We ran RPBE//rev-vdW-DF2 on the reaction Mo(OH)Cl* → MoCl* + OH* on Mo/N-terminated β-Mo2N(001) (remark: this method puts whole depositions too far uphill) and found that its ΔE_rxn (species adsorbed separately) is 0.58 eV.
We ran rev-vdW-DF2//r2SCAN+rVV10 on the etch step HCl(g) → Cl (on 2 Zn) + H (on 1 O) (HCl splitting its H-Cl bond, starting over In and O) on bare a-InGaZnO4 (1.16 nm² surface cell) (remark: not checked against measurements; one patch of a glass that a learned potential made) and found that its ΔE_rxn (separated reactants → product) is -2.28 eV.
We ran r2SCAN+rVV10//rev-vdW-DF2 on the conversion of adsorbed AlH(CH3)2Cl and adsorbed Rh(PF3)2 into adsorbed Al(CH3)2Cl and adsorbed RhH(PF3)2 on Al/Rh-terminated RhAl(110) (remark: this method puts whole depositions too far uphill; a bond is so stretched that an adsorbate may be little more than its pieces) and found that its ΔE_rxn (species adsorbed separately) is 0.29 eV.
When bond scission in SiHCl3* yielding SiCl3* + H* on Si-terminated TiSi(210) (axes chosen so that b < c < a) is calculated with r2SCAN+rVV10//rev-vdW-DF2 (remark: not checked against measurements), the ΔE_rxn (species adsorbed separately) is -0.33 eV.